First-principles data

Compound; System; Method; Remark; Result
fluorinated monoclinic HfO2(-111), with 18.3 F per nm²; ligand transfer F* + PCl3 → Cl* + PFCl2, which hands Cl to a top Hf atom (originally bonded to 5 F and 3 O), 1.31 nm² cell; r2SCAN+rVV10; "the starting site has a lower form; the surface is metastable, as it has a lower form"; "transition-state Bader charge of the reacting Hf atom 2.81 e; transition-state Bader charge of the reacting F atom -0.71 e; transition-state Bader charge of the reacting P atom 1.62 e; transition-state Bader charge of the reacting Cl atom -0.53 e"
(0001) surface of β-Si₃N₄ terminated by NH₂ (6.0 nm⁻²) and NH (6.0 nm⁻²); "etch step (*N)2(*NH)Hf(NH2) + HF(g) → (*N)2(*NH)HfF + NH3(g) (HF replacing NH2; Hf in place of the reacting Si atom; the site also has a dative bond to *NH), simulation cell of 1.50 nm²"; r2SCAN+rVV10; "the saddle covers only a later part of the step; the saddle may be that of another motion; charges from the smooth valence density"; "transition-state Bader charge q of the reacting hafnium atom 2.46 e; transition-state Bader charge q of the reacting nitrogen atom -1.32 e; transition-state Bader charge q of the reacting fluorine atom -0.77 e; transition-state Bader charge q of the reacting hydrogen atom 0.48 e"